crystal; symmetry; case; theory; remark; result
amorphous HfO2 with 6.7 F per nm²; -; Cl atom (bonded to Zr, and to 2 Hf of the surface) of intact adsorbed ZrCl4, coverage 0.84 per nm²; r2SCAN on r2SCAN+rVV10 geometries; "one small patch, and a learned potential made the glass; the surface is metastable, as it has a lower form; a bond of the surface opens"; "ground-state q_Bader(Cl) -0.66 e; Q_Bader of Cl (final state, incl. core-hole charge) 0.03 e; Bader electrons gained by the adsorbate upon core-hole creation (overestimates the charge transfer) 0.18"
bare Si(111), with adatoms and rest atoms (2×2); -; Cl atom (bonded to Si of the surface) of reacted BCl3 (split into BCl2 (on Si) and Cl (on Si)), coverage 0.65 per nm²; r2SCAN on r2SCAN+rVV10 geometries; "the real surface's full reconstruction is left out; other products may be lower"; "ground-state q_Bader(Cl) -0.75 e; Q_Bader of Cl (final state, incl. core-hole charge) -0.03 e; Bader electrons gained by the adsorbate upon core-hole creation (overestimates the charge transfer) 0.27"
zinc blende cadmium(II) telluride; F-43m; Cl(Te)–P(Te) pair, charge 0, atom: Cl with 3 Cd at 2.77 to 2.81 Å, part of the defect; r²SCAN; -; Cl Bader charge q (ground state) -0.69 e
bare Rh(111) slab; -; "Cl atom (bonded to W, and to Rh of the surface; one of 2 alike) of intact adsorbed WCl5, adsorption density 1.01 nm⁻²"; r2SCAN on r2SCAN+rVV10 geometries; "includes a rearrangement of the slab; may be in another magnetic state; at best metastable, as a reacted form is lower"; "ground-state q_Bader(Cl) -0.45 e; Q_Bader of Cl (final state, incl. core-hole charge) 0.00 e; Bader electrons gained by the adsorbate upon core-hole creation (overestimates the charge transfer) 0.75"
bare m-ZrO₂(-111) surface; -; Cl atom (bonded to Al, and to Zr of the surface) of intact adsorbed AlMe2Cl, adsorption density 0.75 nm⁻²; r2SCAN on r2SCAN+rVV10 geometries; -; "ground-state q_Bader(Cl) -0.80 e; Q_Bader of Cl (final state, incl. core-hole charge) -0.03 e; Bader electrons gained by the adsorbate upon core-hole creation (overestimates the charge transfer) 0.16"
CoSi₂(111) without adsorbates, its outer trilayer consisting of one Co plane between two Si planes; -; "Cl atom (bonded to W, and to Si of the surface; one of 3 alike) of intact adsorbed WCl5, adsorption density 0.91 nm⁻²"; r2SCAN on r2SCAN+rVV10 geometries; "may be in another magnetic state; at best metastable, as a reacted form is lower"; "ground-state q_Bader(Cl) -0.62 e; Q_Bader of Cl (final state, incl. core-hole charge) -0.06 e; Bader electrons gained by the adsorbate upon core-hole creation (overestimates the charge transfer) 0.63"
Ru(0001) surface with a monolayer of hydrogen adsorbed at fcc hollow sites; -; "Cl atom (bonded to P; one of 3 alike) of intact adsorbed PCl3, adsorption density 0.99 nm⁻²"; r2SCAN on r2SCAN+rVV10 geometries; -; "ground-state q_Bader(Cl) -0.54 e; Q_Bader of Cl (final state, incl. core-hole charge) 0.03 e; Bader electrons gained by the adsorbate upon core-hole creation (overestimates the charge transfer) 0.71"
Ir(111) surface with a 1/4 ML (2×2) oxygen overlayer in fcc hollow sites; -; Cl atom (bonded to Si, and to Ir of the surface) of intact adsorbed SiMeCl3, adsorption density 0.98 nm⁻²; r2SCAN on r2SCAN+rVV10 geometries; at best metastable, as a reacted form is lower; "ground-state q_Bader(Cl) -0.68 e; Q_Bader of Cl (final state, incl. core-hole charge) -0.07 e; Bader electrons gained by the adsorbate upon core-hole creation (overestimates the charge transfer) 0.35"
pristine (010) facet of Pnma NiSi (smallest lattice constant b); -; "Cl atom (in Cl3Nb; bonded to Nb, and to Si of the surface; Cl-Nb 2.54 Å, Cl-surface Si 2.28 Å) of reacted NbCl5 (split into Cl3Nb (on Ni and Si), Cl (on Si) and Cl (on Ni and Si)), adsorption density 0.89 nm⁻²"; r2SCAN on r2SCAN+rVV10 geometries; "the thin slab distorts; the surface is metastable, as it has a lower form; other products may be lower"; "ground-state q_Bader(Cl) -0.68 e; Q_Bader of Cl (final state, incl. core-hole charge) -0.09 e; Bader electrons gained by the adsorbate upon core-hole creation (overestimates the charge transfer) 0.64"
metal-insulator-metal stack of amorphous HfO₂ and amorphous SiO₂ with TiN(001) electrodes (oxygen excess of 1.7 nm⁻²); -; "added Cl atom (bonded to 2 Hf at 2.35 to 2.51 Å and 1 Ti at 2.69 Å; 2.4 Å into the amorphous HfO2 from the electrode's outer plane) at Cl on O's site (2.4 Å into the amorphous HfO2 from the electrode's outer plane) in a stack"; r²SCAN; "one small model of the interface; the stack has a lower, rebuilt form; includes a wider rearrangement of the stack"; "q_Bader(Cl) in the ground state -0.70 e; number of screening electrons drawn onto the core-hole atom in states within roughly 1 eV of the Fermi energy 0.03"
adsorbate-free β-Si₃N₄(10-10); -; Cl atom (bonded to Si) of intact adsorbed SiH2Cl2, adsorption density 0.76 nm⁻²; r2SCAN on r2SCAN+rVV10 geometries; at best metastable, as a reacted form is lower; "ground-state q_Bader(Cl) -0.74 e; Q_Bader of Cl (final state, incl. core-hole charge) 0.04 e; Bader electrons gained by the adsorbate upon core-hole creation (overestimates the charge transfer) 0.19"
bare Ge(100), with buckled dimers (p(2×2)); -; "Cl atom (in Cl3Ti; bonded to Ti; Cl-Ti 2.19 Å) of the adsorbed product of the step TiCl4 → TiCl3* + Cl*, coverage 0.78 per nm²"; r2SCAN on r2SCAN+rVV10 geometries; the product may have lower forms; ground-state q_Bader(Cl) -0.56 e
bare hexagonal La2O3(0001); -; "Cl atom (bonded to 2 La of the surface; accepting an H bond from O) of reacted HCl (split into Cl (on La) and H (on O)), coverage 0.83 per nm²"; r2SCAN on r2SCAN+rVV10 geometries; "other products may be lower; a little less sure, as it converged slowly"; "Q_Bader of Cl (final state, incl. core-hole charge) 0.01 e; Bader electrons gained by the adsorbate upon core-hole creation (overestimates the charge transfer) 0.20"
clean (0001) face of Al₂O₃ in the alpha phase; -; "Cl atom (bonded to Nb, and to Al of the surface; one of 3 alike) of intact adsorbed NbCl5, adsorption density 0.73 nm⁻²"; r2SCAN on r2SCAN+rVV10 geometries; at best metastable, as a reacted form is lower; "ground-state q_Bader(Cl) -0.66 e; Q_Bader of Cl (final state, incl. core-hole charge) 0.01 e; Bader electrons gained by the adsorbate upon core-hole creation (overestimates the charge transfer) 0.22; highest minus lowest initial-state Cl 2p3/2 core-level shift (CLS) among like atoms 0.23 eV"
bare Cu(111); -; "Cl atom (bonded to Al, and to Cu of the surface; one of 2 alike) of intact adsorbed AlMeCl2, coverage 1.14 per nm²"; r2SCAN on r2SCAN+rVV10 geometries; -; "ground-state q_Bader(Cl) -0.74 e; Q_Bader of Cl (final state, incl. core-hole charge) -0.09 e; Bader electrons gained by the adsorbate upon core-hole creation (overestimates the charge transfer) 0.55"
clean GaAs(110); -; "Cl atom (bonded to Zr, and to Ga of the surface; one of 2 alike) of intact adsorbed ZrCl4, adsorption density 0.74 nm⁻²"; r2SCAN on r2SCAN+rVV10 geometries; -; "ground-state q_Bader(Cl) -0.64 e; Q_Bader of Cl (final state, incl. core-hole charge) 0.01 e; Bader electrons gained by the adsorbate upon core-hole creation (overestimates the charge transfer) 0.27"
hydroxylated β-Ga₂O₃(010) surface with 5.8 terminal and 5.8 bridging OH groups per nm²; -; "Cl atom (bonded to Ga of the surface; accepting 3 H bonds from O) of reacted SiMe3Cl (split into C3H9Si (on O) and Cl (on Ga)), adsorption density 0.73 nm⁻²"; r2SCAN on r2SCAN+rVV10 geometries; other products may be lower; "ground-state q_Bader(Cl) -0.71 e; Q_Bader of Cl (final state, incl. core-hole charge) 0.02 e; Bader electrons gained by the adsorbate upon core-hole creation (overestimates the charge transfer) 0.23"
fluorinated bixbyite Y2O3(111), with 3.1 bridging F per nm²; -; Cl atom (bonded to 3 Y of the surface) of reacted MoO2Cl2 (split into ClMoO2 (on O and Y) and Cl (on Y)), coverage 0.52 per nm²; r2SCAN on r2SCAN+rVV10 geometries; other products may be lower; "ground-state q_Bader(Cl) -0.81 e; Q_Bader of Cl (final state, incl. core-hole charge) -0.01 e; Bader electrons gained by the adsorbate upon core-hole creation (overestimates the charge transfer) 0.17"
bare Ta(110) slab; -; "Cl atom (in ClSi; bonded to Si) of reacted Si2Cl6 (split into ClSi (on Ta), 5 × Cl (on Ta) and Si (on Ta)), adsorption density 0.81 nm⁻²"; r2SCAN on r2SCAN+rVV10 geometries; other products may be lower; "ground-state q_Bader(Cl) -0.77 e; Q_Bader of Cl (final state, incl. core-hole charge) -0.09 e; Bader electrons gained by the adsorbate upon core-hole creation (overestimates the charge transfer) 0.90"
one additional Cl atom incorporated in an amorphous Ta₅₀N₃₂O₁₈ matrix; -; in one cell, at the highest saddle of the easiest endless path, with nearby atoms Ta 2.32, Ta 2.43, N 2.53, N 2.54, Ta 2.68, Ta 2.78 Å away; r²SCAN; a learned potential made the glass; "Cl Bader charge -0.69 e; approximate V̄_Cl per atom 20.8 Å^3; maximum atomic displacement in the host (occurring for O) 1.35 Å"
zinc blende ZnSe; -; Cl(Se)–In(Zn) pair, charge 0, atom: Cl with 3 Zn at 2.37 to 3.02 Å and 1 In at 2.94 Å, part of the defect; r²SCAN; -; Cl Bader charge q (ground state) -0.70 e